{"formula": "K15CuSi16O16N16", "sg": "P1", "xc": "DFT-r2SCAN", "density ρ [g/cm3]": 3.07, "formation energy with respect to competing phases [meV per atom]": 41, "atomisation energy per atom [eV atom⁻¹]": 5.15}
{"formula": "Hf16Zr8Ge7RuO64", "sg": "P-42m", "xc": "DFT-r2SCAN", "density ρ [g/cm3]": 8.29, "formation energy with respect to competing phases [meV per atom]": 31, "atomisation energy per atom [eV atom⁻¹]": 7.03}
{"formula": "Pt2CoAl", "sg": "P4/mmm", "xc": "DFT-r2SCAN", "density ρ [g/cm3]": 14.32, "formation energy with respect to competing phases [meV per atom]": 25, "atomisation energy per atom [eV atom⁻¹]": 5.57, "electronic DOS g(EF) [per eV per atom]": 0.27}
{"formula": "RhPtSb2", "sg": "P-3m1", "xc": "DFT-r2SCAN", "density ρ [g/cm3]": 11.28, "formation energy with respect to competing phases [meV per atom]": 2, "atomisation energy per atom [eV atom⁻¹]": 4.53, "electronic DOS g(EF) [per eV per atom]": 0.45}
{"formula": "Zr2MoBN2", "sg": "Cmcm", "xc": "DFT-r2SCAN", "density ρ [g/cm3]": 7.64, "formation energy with respect to competing phases [meV per atom]": 3, "atomisation energy per atom [eV atom⁻¹]": 6.94, "electronic DOS g(EF) [per eV per atom]": 0.28}
{"formula": "Y10Ga2TeS7", "sg": "Pm", "xc": "DFT-PBEsol", "density ρ [g/cm3]": 5.19, "formation energy with respect to competing phases [meV per atom]": 43, "electronic DOS g(EF) [per eV per atom]": 0.33}
{"formula": "BaPbF6", "sg": "R-3m", "xc": "DFT-r2SCAN", "density ρ [g/cm3]": 6.00, "formation energy with respect to competing phases [meV per atom]": 12, "atomisation energy per atom [eV atom⁻¹]": 4.22}
{"formula": "RbPaO3", "sg": "Pm-3m", "xc": "DFT-r2SCAN", "density ρ [g/cm3]": 7.19, "atomisation energy per atom [eV atom⁻¹]": 6.49}
{"formula": "YTiGe", "sg": "I4/mmm", "xc": "DFT-r2SCAN", "density ρ [g/cm3]": 5.47, "formation energy with respect to competing phases [meV per atom]": -50, "atomisation energy per atom [eV atom⁻¹]": 5.04, "electronic DOS g(EF) [per eV per atom]": 0.45}
{"formula": "Sc4Zr3N8", "sg": "R-3m", "xc": "DFT-r2SCAN", "density ρ [g/cm3]": 5.09, "formation energy with respect to competing phases [meV per atom]": 144, "atomisation energy per atom [eV atom⁻¹]": 6.63}
{"formula": "ordered Ba0.5Sr0.5As", "sg": "P-62m", "xc": "DFT-r2SCAN", "density ρ [g/cm3]": 4.62, "formation energy with respect to competing phases [meV per atom]": 0, "atomisation energy per atom [eV atom⁻¹]": 3.69}
{"formula": "LiP3H2", "sg": "Cc", "xc": "DFT-r2SCAN", "density ρ [g/cm3]": 1.69, "formation energy with respect to competing phases [meV per atom]": 24, "atomisation energy per atom [eV atom⁻¹]": 2.97}
{"formula": "Sr2AuAs", "sg": "Fm-3m", "xc": "r2SCAN+rVV10", "density ρ [g/cm3]": 6.87, "formation energy with respect to competing phases [meV per atom]": 37, "atomisation energy per atom [eV atom⁻¹]": 3.79}
{"formula": "AuVO4", "sg": "C2/c", "xc": "DFT-r2SCAN", "density ρ [g/cm3]": 5.61, "formation energy with respect to competing phases [meV per atom]": 27, "atomisation energy per atom [eV atom⁻¹]": 4.72}
{"formula": "TlGaO2", "sg": "R-3m", "xc": "DFT-r2SCAN", "density ρ [g/cm3]": 9.69, "formation energy with respect to competing phases [meV per atom]": 167, "atomisation energy per atom [eV atom⁻¹]": 4.05}
{"formula": "Cu2CdSi2P4", "sg": "I-4", "xc": "r2SCAN+rVV10", "density ρ [g/cm3]": 4.07, "atomisation energy per atom [eV atom⁻¹]": 3.77}
{"formula": "TaRu2", "sg": "Pnma", "xc": "DFT-r2SCAN", "density ρ [g/cm3]": 14.12, "formation energy with respect to competing phases [meV per atom]": 41, "atomisation energy per atom [eV atom⁻¹]": 7.17, "electronic DOS g(EF) [per eV per atom]": 0.62}
{"formula": "AuWSbO6", "sg": "C2/c", "xc": "r2SCAN+U", "density ρ [g/cm3]": 7.93, "formation energy with respect to competing phases [meV per atom]": 77}
{"formula": "ScRe4N3", "sg": "P-6m2", "xc": "DFT-r2SCAN", "density ρ [g/cm3]": 15.27, "atomisation energy per atom [eV atom⁻¹]": 6.54, "electronic DOS g(EF) [per eV per atom]": 0.264}
{"formula": "NaBa2La4Zn14Al6", "sg": "I4/mmm", "xc": "r2SCAN+rVV10", "density ρ [g/cm3]": 5.38, "formation energy with respect to competing phases [meV per atom]": 7, "atomisation energy per atom [eV atom⁻¹]": 2.93, "electronic DOS g(EF) [per eV per atom]": 0.36}
{"formula": "CaNi3O6", "sg": "P6322", "xc": "r2SCAN+U", "density ρ [g/cm3]": 4.45, "formation energy with respect to competing phases [meV per atom]": 22}
{"formula": "β-HgS", "sg": "F-43m", "xc": "r2SCAN+rVV10", "density ρ [g/cm3]": 7.54, "atomisation energy per atom [eV atom⁻¹]": 2.09, "electronic DOS g(EF) [per eV per atom]": 0.004, "experiment": "density = 7730 kg/m³ (β, 298 K), cohesive energy = 95 kcal/mol (four-coordinate structure)"}
{"formula": "SrMgBiI", "sg": "P-3m1", "xc": "r2SCAN+rVV10", "density ρ [g/cm3]": 5.05, "formation energy with respect to competing phases [meV per atom]": 9, "atomisation energy per atom [eV atom⁻¹]": 3.13}
{"formula": "Gd2Hf2O7", "sg": "Fd-3m", "xc": "BEEF-vdW", "density ρ [g/cm3]": 8.62}